Calculated properties

orthorhombic PdAl3 in Pnma, No. 62; LDA; density of states within about 0.4 eV of the Fermi level 0.257 states/eV per atom
orthorhombic Zr2NiPt in Pmc2_1, No. 26; AM05; density of states within about 0.4 eV of the Fermi level 0.850 states/eV per atom
Cu2PdSn in Pmn21, neutral Pd-on-Sn antisite, 32-atom cell; HSE06; density of states within about 0.4 eV of the Fermi level 0.287 states/eV per atom
orthorhombic platinum diselenide in Pnma, No. 62; r²SCAN; density of states within about 0.4 eV of the Fermi level 0.325 states/eV per atom
LaCoPdSb2 in Cmme, Ni substituting for Co, 1 in 6; HSE06; density of states within about 0.4 eV of the Fermi level 0.319 states/eV per atom
trigonal Pt2Al3 in P-3m1, No. 164; PBEsol; density of states within about 0.4 eV of the Fermi level 0.189 states/eV per atom
triclinic SnSi6C4Ge3 in P1, No. 1, Al incorporated on the Si sublattice (site 1 of 6), 1 in 18; r²SCAN; density of states within about 0.4 eV of the Fermi level 0.101 states/eV per atom
Ta5Ti3C8 in C222, Mg substituting for Ti (site 2 of 2), 1 in 6; HSE06; density of states within about 0.4 eV of the Fermi level 0.215 states/eV per atom
trigonal CaMg6Y2 in P-31m, No. 162, neutral vacancy on the Ca sublattice, 54-atom cell; HISS; density of states within about 0.4 eV of the Fermi level 0.637 states/eV per atom
orthorhombic TiCoAl4 in Amm2, No. 38, neutral vacancy on the Al sublattice (site 2 of 4), 36-atom cell; HSE06; density of states within about 0.4 eV of the Fermi level 0.400 states/eV per atom
rhombohedral Ca3Sc3ZnS8 in R-3m, No. 166, Te incorporated on the S sublattice (6-fold site), 1 in 16; HSE06; density of states within about 0.4 eV of the Fermi level 0.201 states/eV per atom
tetragonal SrRhCoSi2 in I-4m2, No. 119, neutral vacancy on the Co sublattice, 25-atom cell; PBEsol; density of states within about 0.4 eV of the Fermi level 0.452 states/eV per atom